We ran r²SCAN on Mg on In's site with added H near the interface of amorphous Al2O3 on bixbyite In2O3(001) (3.8 Å into the bixbyite In2O3 from interface 1) (remark: one site in one model; shallow levels aren't counted) and found that its most stable charge state from the valence-band maximum to the conduction-band minimum of bixbyite In2O3 is 0.00 e.